## GeRb4S4 (space group P-43m, no. 215), -4.5% biaxial strain in the (001) plane, other dimensions held
DFT-PBEsol results
energy relative to the unstrained cell: 20.01 meV/atom
mean in-plane stress, positive in tension: -2.574 GPa

## Zn2AsI (space group R-3m)
WC results
density of states within about 0.2 eV of the Fermi level: 0.253 states/eV per atom
mean Fermi velocity: 6.691 10⁵ m/s

## CRu2Te (space group Pmn21, no. 31), +1.6% biaxial strain in the (001) plane
PET-OMAD-S (machine-learned potential) results
energy relative to the unstrained cell: 5.263 meV/atom
mean in-plane stress, positive in tension: 3.656 GPa

## δ′-NTi2, -3% biaxial strain in the (001) plane
DFT-PBEsol results
strain normal to the (001) plane: 1.730 %

## ordered GaSe0.875S0.125 (space group P3m1, no. 156), -1.2% biaxial strain in the (0001) plane
PBE+D3(BJ) results
volume: 23.6 Å³ per atom

## platinum selenide (PtSe2), sheet, +2.4% biaxial strain in its plane
DFT-PBE results
electron affinity: 4.47 eV

## PbGe4Se2Te3 (space group Cm)
PET-MAD-S 1.6 (machine-learned potential) results
energy of formation: -0.16 eV per atom

## ordered Hf0.5Zr0.5GeO4 (space group I-4, no. 82), -1.5% biaxial strain in the (001) plane
SevenNet-0 (machine-learned potential) results
energy relative to the unstrained cell: 6.302 meV/atom
mean in-plane stress, positive in tension: -6.410 GPa

## HfZr2TaO8 (space group C222)
MACE-MPA-0 (machine-learned potential) results
bulk modulus: 151 GPa

## MgCu3 (space group Cmmm)
AM05 results
density of states within about 0.2 eV of the Fermi level: 0.307 states/eV per atom
mean Fermi velocity: 9.222 10⁵ m/s

## C2Ge2HfSi3 (space group P3m1, no. 156), at 4 GPa
DFT-PBE results
lattice constant a: 3.097 Å
lattice constant c: 14.06 Å
density: 6.143 g/cm³
mean distance to the nearest neighbour: 2.130 Å
shortest distance from Ge to its first shell of neighbours: 2.403 Å
longest distance from Ge to its first shell of neighbours: 2.671 Å

## aluminum indium nitride (Al5InN6) (space group P31m, no. 157), +3% biaxial strain in the (0001) plane, other dimensions held
DFT-PBE results
lowest optical phonon at the zone centre (negative if imaginary): 167.2 cm⁻¹

## CuBeAs (space group P63/mmc)
revPBE results
energy of formation: 0.17 eV per atom

## ordered Hg0.5Zn0.5Se (space group P3m1, no. 156)
SevenNet-l3i5 (machine-learned potential) results
energy of formation: -0.42 eV per atom

## Li2MnCo3O8 (space group R3m)
PET-OMat-S (machine-learned potential) results
remark: without LO-TO splitting
top optical phonon: 635 cm⁻¹

## chlorargyrite (AgCl), -1.6% uniaxial strain along [001]
GW (G₀W₀@PBE) results
theoretical band gap: 2.33 eV
lab value: unstrained AgCl (Fm-3m): band gap = 3.2 eV (indirect)

## silver copper nitride (AgCuN) (space group P63/mmc, no. 194)
DFT-PBE results
density of states within about 0.2 eV of the Fermi level: 0.630 states/eV per atom

## moissanite-6H (CSi), at 12 GPa, started as P63mc (form 2)
AM05 results
theoretical smallest direct gap: 3.017 eV
lab value: CSi (cubic, F-43m) at ambient pressure: smallest direct gap = 6.0 eV (300 K)

## lanthanum yttrium scandium oxide (La2YScO6) (space group P3m1, no. 156)
WC results
theoretical band gap: 3.21 eV

## Ga2Ge2Te5 (space group P-3m1, no. 164), +2% biaxial strain in the (0001) plane
r2SCAN+rVV10 results
remark: doubtful
density of states within about 0.2 eV of the Fermi level: 0.329 states/eV per atom

## MnCoPt6 (space group P4/mmm)
DFT-PBEsol results
energy of formation: -0.17 eV per atom

## Sr2RhO4 (space group I4/mmm)
DFT-PBEsol results
lattice constant a: 3.871 Å
lattice constant c: 12.56 Å
density: 6.038 g/cm³
mean distance to the nearest neighbour: 2.101 Å
shortest distance from Sr to its first shell of neighbours: 2.415 Å
longest distance from Sr to its first shell of neighbours: 2.745 Å
lab value: a = 3.85, c = 12.9 Å (K2MgF4 type)

## ordered SrZr0.5Ti0.5O3 (space group Amm2, no. 38)
DFT-PBEsol results
energy of formation: -3.31 eV per atom

## NiFe intermetallic (space group P4/mmm, no. 123)
PET-OMat-S (machine-learned potential) results
volume: 11.2 Å³ per atom